Calculated properties

Formula  Space group  System  Method  Surface energy [J/m2]  measured
SnPtLa  P-62m, #189  (10-10) slab, top layer La, then Pt  r2SCAN  1.09  -
Ba2Sc2O5  Pbam  (010) surface, ending in O over BaSc  r2SCAN  0.63  -
ilmenite-type ZnGeO3  R-3  (10-11) surface, ending in O over Ge  r2SCAN  1.36  -
6H-zinc selenide  P6_3mc, #186  (21-30) slab, top layer a half-occupied layer of ZnSe, then ZnSe  r2SCAN  0.47  ZnSe (F-43m): surface energy = 0.6 J/m² ((110) face, fracture energy, fracture experiments)
delafossite silver indium oxide  -  (11-20) slab, top layer AgInO2, then AgInO2  r2SCAN  1.04  -
Bi2Pd2Sr  P4/nmm, #129  (101) slab, top layer PdBi, then PdBi and Sr  r2SCAN+rVV10  0.94  -
rock-salt ZnO  Fm-3m  (210) surface, ending in half a plane of ZnO over ZnO  r2SCAN  1.33  -
SrBaSiS4  P2_1/m, #11  (001) slab, top layer Ba, then S  r2SCAN+rVV10  0.55  -
InAsO4·H2O  P-1, #2  (001) slab, top layer O, then O and InH  r2SCAN  0.42  -
silver(II,III) oxide (Ag3O4)  P2_1/c, #14  (010) slab, top layer O, then Ag and O  r2SCAN  1.04  -
Ir2Gd5  C2/c, #15  (100) slab, top layer Gd, then Ir  r2SCAN  0.93  -
WZr3N6  Cmc2_1, #36  (010) slab, top layer 2 N, then N  r2SCAN  1.93  -